Formula, Case, Functional, Remark, EF − EC [eV]
BP (F-43m) with a substitutional tin concentration of 2.7×10²¹ cm⁻³ (6.25% of the boron sublattice), "non-SOC calculation, ordered array of neutral impurities, host at its undoped r2SCAN lattice constants", LAK on r²SCAN geometries, not checked against measurements; the Fermi level is uncertain, 0.481
"Zn2SnO4 (P4122), with 12.5% of Zn replaced by Ti (3.1 × 10^21 cm^-3)", "dopants: neutral and periodic, site neighbors: 6 O, lattice: undoped r2SCAN, SOC: off", TASK on r²SCAN geometries, "not checked against measurements; the band is ill-defined, so it's taken as rigid; the Fermi level is uncertain; dopant states pin the Fermi level, so the carrier count is an estimate", 1.521